Computed values

At the HSE06+SOC level, electrons in the conduction band of monoclinic HfS2 (space group P21/m) shows a 900 K Seebeck coefficient when doped to 1e+18 carriers per cubic centimeter of -613 μV/K, a 900 K Seebeck coefficient when doped to 1e+19 carriers per cubic centimeter of -416 μV/K, a 900 K Seebeck coefficient when doped to 1e+20 carriers per cubic centimeter of -237 μV/K and a 900 K Seebeck coefficient when doped to 1e+21 carriers per cubic centimeter of -125 μV/K. At the r²SCAN+SOC level, CuPt-ordered In2AsP (remark: The undoped crystal's own electrons and holes change the coefficient by 10 μV/K or more up to 10¹⁸ per cm³ at 600 K and up to 10¹⁹ at 900 K, and the second set's often at heavier doping and lower temperature too. Those values, of which some even have their sign reversed, hang on the gap, and on giving electrons and holes the same relaxation time. r2SCAN usually makes a gap too narrow. HSE06 gives these bands a gap of 0.74 eV) shows a Seebeck coefficient along a at zero doping and T = 300 K of -559 μV/K, a Seebeck coefficient along a at zero doping and T = 600 K of -282 μV/K, a Seebeck coefficient along a at zero doping and T = 900 K of -180 μV/K, a Seebeck coefficient along c at zero doping and T = 300 K of -734 μV/K, a Seebeck coefficient along c at zero doping and T = 600 K of -354 μV/K and a Seebeck coefficient along c at zero doping and T = 900 K of -228 μV/K. According to r2SCAN, monoclinic K2ZnP4O12 (space group Cc) (remark: signs depend on the cell's orientation) has a piezoelectric modulus e11 of -0.01 C/m2, a piezoelectric modulus e12 of 0.05 C/m2, a piezoelectric modulus e13 of 0.11 C/m2, a piezoelectric modulus e15 of -0.01 C/m2, a piezoelectric modulus e24 of 0.06 C/m2 and a piezoelectric modulus e26 of -0.11 C/m2. According to r²SCAN and r²SCAN+rVV10, triclinic LiC5H3O4N2·H2O (space group P1) has a largest linear electro-optic coefficient of 1.68 pm/V, a (n³r)_max of 7.86 pm/V and a maximum electro-optic figure of merit n³r/ε (ε along the field) of 1.82 pm/V. According to HSE06+SOC, rhombohedral Bi2S3 (space group R-3c) has a Seebeck coefficient along a at zero doping and T = 600 K of 479 μV/K, a Seebeck coefficient along a at zero doping and T = 900 K of 318 μV/K, a Seebeck coefficient along c at zero doping and T = 600 K of -28 μV/K and a Seebeck coefficient along c at zero doping and T = 900 K of -24 μV/K. At the r2SCAN level, eulytite (Bi4Si3O12) shows an average linear coefficient of thermal expansion (CTE) at 1000 K of 7.6 10⁻⁶/K and an average linear coefficient of thermal expansion (CTE) at 1300 K of 7.7 10⁻⁶/K. According to r2SCAN, rhombohedral PdSnF6 (space group R-3) has a Pd RMS displacement per axis at 298 K of 0.093 Å, a Sn RMS displacement per axis at 298 K of 0.089 Å and a F RMS displacement per axis at 298 K of 0.127 Å. According to HSE06, the Ga(2p3/2) photoemission peak of monoclinic In7GaO12 (space group C2/c) has a binding energy with respect to the top of the valence band of 1111.80 eV.